Simulation summary

1. WScN₃ in P2₁/m, W vacancy (V_W): r2SCAN with HSE06 band edges (remark: further charges may be stable) N_unpaired (q = +2) 0.00, N_unpaired (q = 0) 0.00, N_unpaired (q = -1) 1
2. GeₓTi₁₋ₓO₂ (x = 0.381) in P4₂/mnm, random substitutional alloy: r²SCAN heat of formation -2.72 eV/atom
3. Sn₄AuK₃(010) slab in Pmmn, K termination above Sn: r²SCAN (remark: The ionisation energy lies outside the usual range, so it may be wrong) Δz of surface K (positive away from the slab center) -0.22 Å
4. rhombohedral lanthanum gallate in R-3c, O vacancy (V_O), under the most favorable growth conditions for the defect: r2SCAN with HSE06 band edges defect formation energy E^f for a mid-gap Fermi level 0.64 eV
5. YSbS₃ in P2₁/m, Zr-for-Y substitution (Zr_Y), under the most favorable growth conditions for the defect: r2SCAN+rVV10 with HSE06 band edges defect formation energy E^f for a mid-gap Fermi level 0.59 eV
6. cesium manganese iodide (CsMnI₃) in P6₃/mmc, (11-20) surface plane, half a plane of I termination above CsMnI, from the bulk band edges: r2SCAN+U+rVV10 electron affinity 2.73 eV
7. Si2N2O in Cmc21, vacancy of N next to a vacancy of Si: PBE0 (remark: v_N–v_Si can rearrange into a lower defect; v_N can rearrange into a lower defect; v_Si can rearrange into a lower defect) binding energy for (V_N-V_Si)[+1] from V_N[+1] + V_Si[0] (positive means attraction) 2.76 eV, binding energy for (V_N-V_Si)[0] from V_N[+1] + V_Si[-1] (positive means attraction) 4.69 eV
8. zinc telluride (ZnTe) in P6₃mc, interstitial H (Hᵢ): r2SCAN+rVV10 with HSE06 band edges (-1/+1) CTL above the VBM 0.96 eV, (-1/+1) CTL below the CBM 1.36 eV
9. AlGaO₃ in R32, vacancy-mediated O self-diffusion, ion charge: -2, path: the easiest: r2SCAN on a learned potential's paths E_mig 1.60 eV
10. Nb₃NiS₆ in P6₃22: r²SCAN net spin moment 0.00 μB per atom
11. NaH₄PO₈S(101) slab in P2₁, Na termination above H, from the bulk band edges: r2SCAN+rVV10 VBM depth below vacuum 7.99 eV
12. sodium iron double molybdate (NaFeMo₂O₈) in C2/c, (10-2) surface plane, O termination above O: r2SCAN+U local magnetic moment of the topmost Fe atoms 3.93 μB
13. ZnS, Si migration by the interstitial mechanism, zinc-blende, charge +4: RPA+ on HSE06's orbitals (remark: In r2SCAN a form with the displaced host atom further from the guest, or the host further rearranged, lies up to 0.5 eV below the lowest compact form; this method missed its lab check) Em (3D) 2.42 eV
14. MnRb₂Te₂(130) slab in Ibam, Rb termination above half a plane of Te and RbTe: r2SCAN+rVV10 depth of empty surface states below the conduction band minimum 0.12 eV, mean in-plane tensile surface stress 0.1 N/m
15. Sn₃Ca₉O₂(10-10) slab in P-3m1, half a plane of Ca termination above CaSnO, 2 Ca and CaSn, from the bulk band edges: r²SCAN VBM depth below vacuum 2.29 eV
16. BeCdSi2As4 in I-4, (101) surface, ending in As over Be, from the bulk band edges: r²SCAN electron affinity 3.80 eV
17. wurtzite silicon carbide, Ti-for-Si substitution (Ti_Si): HSE06 0–0 transition energy for hole capture starting from charge state -1 2.86 eV, E_rel (h⁺ capture at q = -1) 0.36 eV, ⟨ħω⟩ (h⁺ capture, initial q = -1) 92 meV, S (Huang–Rhys, lower bound) for h⁺ capture at q = -1 3.9, classical barrier for nonradiative hole capture in charge state -1 4.34 eV, peak photon energy emitted if hole capture by the -1 charge state is radiative 2.50 eV
18. AlCdAgTe₃ in Cm, Ag vacancy (V_Ag): HSE06 (-1/0) CTL above the VBM 0.08 eV, (-1/0) CTL below the CBM 1.24 eV
19. scheelite-type BaMoO4 in I41/a, interstitial O: HSE06 (remark: further charges may be stable) (+2/+3) CTL above the VBM 0.70 eV, (+2/+3) CTL below the CBM 4.88 eV, (0/+2) CTL above the VBM 0.98 eV, (0/+2) CTL below the CBM 4.60 eV, (-2/0) CTL above the VBM 3.49 eV, (-2/0) CTL below the CBM 2.09 eV
20. Cd₃O₂S(101) slab in Cc, Cd termination above CdO₂S, from the bulk band edges: HSE06 VBM depth below vacuum 6.54 eV
21. Ca₄SiN₄ in P2₁/c, native Si interstitial (Siᵢ), under the most favorable growth conditions for the defect: r2SCAN with HSE06 band edges (remark: further charges may be stable) energy of formation for net charge -2 with the electron chemical potential at the VBM 8.37 eV
22. Cu2ZnGeS3.583Se0.417 in I-42m, random alloy: r²SCAN average volume per atom 18.8 A^3/atom
23. AgPdZr2F11 in C2/m, (11-1) surface, ending in F over F and Zr, from the bulk band edges: r²SCAN electron affinity 5.32 eV
24. BaP₈(100) slab in P-1, P termination above P, from the bulk band edges: r²SCAN electron affinity 3.66 eV